Pb3Sn2O7 [R-3c, No. 167] by DFT (PBEsol) → calculated E_gap 2.26 eV